DFT results

Within SevenNet-l3i5 (machine-learned potential), tetragonal BaSr5GaBiO2 (P4/mmm, no. 123) (remark: doubtful: the cell and its end members may not have kept one structure) is found to have an alloy formation enthalpy from the P4/mmm parent compounds Ba6GaBiO2 and Sr6GaBiO2 of 12.46 meV atom⁻¹.